Calculated properties

Cr3P in I-42m by PBE => N(E) within ~0.4 eV of E_F 1.051 states/eV per atom
Cd3TeS2 in Cmc21 by r2SCAN => mean atomic volume 28.4 Å³ per atom
Al2Ga2N3Sb in P3m1 by PET-OMat-S (machine-learned potential) => lowest zone-centre optic mode frequency (negative when imaginary) 42.60 1/cm
AlInO3 in Cm by HSE06@PBE => calculated minimum direct band gap 3.725 eV
Co2GeSi in P4/mmm by PBE => mean atomic volume 11.8 Å³ per atom
MoN2Nb in P-6m2, shear strain of +2.25% between the [0001] and [1-100] directions by PET-OMat-S (machine-learned potential) => strain energy E_s 4.076 meV atom⁻¹, shear stress τ 5.480 GPa
C2SiTa in P3m1, ordered, space group P3m1, 12% unlike pairs by PET-OMat-S (machine-learned potential) => E_f -0.05 eV per atom
F2HP in P212121, P = 6 GPa by r2SCAN+D3(BJ) => maximum distance from H to its first-shell neighbors 1.390 angstrom, change in cell volume -20.12 %
AlGa3N4 in Pm, -1% (001) biaxial strain by RPBE => electron effective mass 0.21 mₑ
FeMnNi6 in P4/mmm by r2SCAN (remark: doubtful: it includes the strain energy of another functional's geometry) => E_f -0.18 eV per atom
Co2CuW in P3m1 by PBEsol => N(E) within ~0.2 eV of E_F 1.090 states/eV per atom, mean magnitude of the group velocity on the Fermi surface 2.702 10⁵ m/s, near-E_F spin polarization -43.30 %, maximum local spin moment 1.585 μB
CoNiPt2 in P3m1, +3% (0001) biaxial strain by PBEsol => mean atomic volume 13.5 Å³ per atom